{"compound": "PtNi5", "space_group": "P-6m2", "system": "biaxial ε∥ = -0.75%, (0001) plane", "method": "HSEsol", "total magnetic moment per atom [Bohr magnetons per atom]": 0.78}